Calculations on Hf₃BN [R3̄m] with PET-OMAD yield an isochoric thermal pressure coefficient γV (ML potential, 300 K) of 3.08 MPa/K.
Calculations on LuCoNi₃P₂ [Pmn2₁] with r2SCAN yield a formation energy from the elements of -0.8 eV per atom.
Calculations on Sn(SCN)₂ [P1̄] with r2SCAN+rVV10 yield a hole effective mass in the heaviest direction of 4.71 m0, a separation ΔE between the top valence band and the next lower band at the hole band edge of 0.27 eV, a minimum CB to CB+1 separation ΔE_min around the CBM of 0.52 eV and a minimum splitting between the top two valence bands near the VBM of 0.01 eV.
Calculations on KNaZnPb [P2₁/m] with r2SCAN+rVV10 yield a volumetric mass density of 4.53 g cm⁻³ and a cohesive energy of 1.88 eV per atom.
With a fit to the RPA's screening (on r2SCAN's bands), we obtain for Cs₂(N₃)Cl [I4/mmm] a screening wavenumber of 1.25 Å⁻¹.
Calculations on TaO(AsO₄) [P4/n] with r2SCAN yield a volumetric mass density of 6.43 g cm⁻³, a ΔE vs. competing phases of 6 meV atom⁻¹ and a cohesive energy of 5.79 eV per atom.
With r2SCAN, we obtain for BeAl₃ThO₃(BO₃)₃ [R32] an average volume per atom of 9 A^3/atom.
With r2SCAN+rVV10, we obtain for NiTe₄ [I4̄m2] a magnetization M of 0.0 Bohr magnetons per atom.
With time-dependent LDA, we obtain for RbBa₃S₄ [Pm3̄m] an energy of the dominant peak in the electron energy-loss spectrum from time-dependent DFT of 23.8 eV.
Calculations on Li₂SrAl [Fm3̄m] with r2SCAN yield a formation energy from the elements of -0.1 eV per atom.
With r2SCAN, we obtain for SrMgIn [Pnma] a formation energy from the elements of -0.4 eV per atom.
Calculations on Y₂O₂S [P6₃/mmc] with r2SCAN yield a magnetization M of 0.0 Bohr magnetons per atom.